Calculated properties

crystal & space group & system & theory & remark & result \\
\hline
CoWAs2 & P63/mmc & - & PBEsol & - & lowest optical phonon at the zone centre (negative if imaginary) 93.73 cm⁻¹ \\
CoAu$_3$ & Pm$\bar{3}$m & - & HSE06 & not the ground state & calculated band gap 0.00 eV \\
NiCu6Zn & P4/mmm & +0.75% biaxial strain in the (001) plane & r2SCAN & - & density of states within about 0.2 eV of the Fermi level 0.339 states/eV per atom; energy relative to the unstrained cell 0.206 meV/atom; mean in-plane stress, positive in tension 0.765 GPa \\
TiZr$_2$S$_5$Se & Cm & - & HSE06+D3(BJ) & - & calculated band gap 1.19 eV \\
Zr$_3$Pt$_4$As$_4$ & I$\bar{4}$2m & - & r2SCAN+D3(BJ) & doubtful & static dielectric constant 19.4 \\
Cu3AuSn6 & R-3m & -2% uniaxial strain along [0001] & PET-MAD-S 1.6 (machine-learned potential) & - & energy relative to the unstrained cell 1.888 meV/atom; uniaxial stress, positive in tension -1.337 GPa \\
Ba2RuPbS6 & P4/mmm & - & PBEsol & - & density of states within about 0.2 eV of the Fermi level 0.566 states/eV per atom; spin polarisation near the Fermi level -38.99 %; largest spin moment on one atom 1.725 μB \\
YCo$_2$As$_2$ & I4/mmm & - & HSE03 & - & calculated band gap 0.00 eV \\
ScAgMo$_2$O$_8$ & P$\bar{3}$m1 & - & HSE06 & - & volume 16.0 Å³/atom \\
Pb3Nb2O8 & R-3m & on the lattice of Ba3Nb2O8 & LDA & - & mean electron effective mass 1.60 m_e \\
K2RuH6 & P-3m1 & - & LDA & doubtful: it includes the strain energy of another functional's geometry & formation energy -0.11 eV/atom \\
TiCrIrZn & F-43m & - & optB88-vdW & - & net magnetic moment 0.73 μB/atom \\
TiW4 & I4/m & - & PET-OMat-S (machine-learned potential) & - & shear modulus (Hill average) 89.89 GPa; Young's modulus (Hill average) 240.8 GPa; elastic constant C11 366.5 GPa; elastic constant C12 195.8 GPa; elastic constant C13 181.5 GPa; elastic constant C33 394.5 GPa \\
Pb$_5$GeO$_8$ & P$\bar{1}$ & -1% biaxial strain in the (001) plane & r2SCAN+rVV10 & doubtful & mean electron effective mass 1.08 m_e \\
Nb7Ni6 & R-3m & +1% uniaxial strain along [1-100] & PET-OMAD-S (machine-learned potential) & - & energy relative to the unstrained cell 0.772 meV/atom; uniaxial stress, positive in tension 1.783 GPa \\
Ni$_2$AgPb & P4/mmm & - & LDA & - & density of states within about 0.4 eV of the Fermi level 0.603 states/eV per atom; highest zone-centre vibration of the computed cell 218.9 cm⁻¹ \\
TiNb$_{15}$ & Pm$\bar{3}$m & +0.8% biaxial strain in the (110) plane & PBEsol & - & density of states within about 0.4 eV of the Fermi level 1.428 states/eV per atom; energy relative to the unstrained cell 0.619 meV/atom; mean in-plane stress, positive in tension 0.858 GPa \\
ZnAs2Te & R3m & +0.5% biaxial strain in the (0001) plane & rev-vdW-DF2 & - & hole mass (harmonic mean over directions) 0.238 m_e; energy relative to the unstrained cell 0.353 meV/atom; mean in-plane stress, positive in tension 0.502 GPa \\
Y3IrAl3SnGe & P-6 & -1.5% uniaxial strain along [11-20] & HISS & - & calculated band gap 0.00 eV \\
Ir$_5$Co$_7$ & P3m1 & - & HSE06 & not the ground state & net magnetic moment 1.42 μB/atom \\
ordered Na$_{0.5}$Li$_{0.5}$ScS$_2$ & P3m1 & at 4 GPa & GW (G0W0 from r2SCAN) & - & calculated band gap 2.97 eV \\
SrRuO$_3$ (SRO) & P6$_3$/mmc & - & r2SCAN & - & formation energy -2.02 eV/atom \\
BaTa$_4$S$_6$ & P4/mmm & - & LDA & - & density of states within about 0.4 eV of the Fermi level 0.321 states/eV per atom \\
CrSO$_4$ & C2/c & - & PBEsol+SOC & - & largest spin moment on one atom 3.624 μB; largest orbital moment on one atom, in size 0.035 μB \\
C$_4$Br$_4$S$_3$ & P$\bar{1}$ & at 3 GPa & DD-r2SCANH & - & calculated smallest direct gap 2.999 eV \\
NbGa & Pnma & - & PET-OMat-S (machine-learned potential) & - & formation energy -0.29 eV/atom \\
ZrTi$_2$VC$_4$ & C2/m & -1.2% biaxial strain in the (001) plane & PET-MAD-S 1.6 (machine-learned potential) & - & volume 10.5 Å³/atom \\
HoAs$_2$O$_4$I & P4/mmm & - & mBEEF & - & net magnetic moment 0.50 μB/atom \\
V5RhGa2 & P-4m2 & - & LDA & doubtful: it includes the strain energy of another functional's geometry & formation energy -0.36 eV/atom \\
C$_4$H$_6$N$_4$O$_3$S$_2$ & P$\bar{1}$ & at 3 GPa & r2SCAN+D3(BJ) & doubtful & hole mass (harmonic mean over directions) 4.534 m_e \\
Nb2Fe3Ni & R-3m & spins 120° order & WC & - & density of states within about 0.2 eV of the Fermi level 1.434 states/eV per atom; largest spin moment on one atom 0.868 μB; energy relative to the parallel start 86.64 meV per Fe atom \\
MnAgCuAl & F$\bar{4}$3m & - & LDA & doubtful: it includes the strain energy of another functional's geometry & formation energy 0.11 eV/atom \\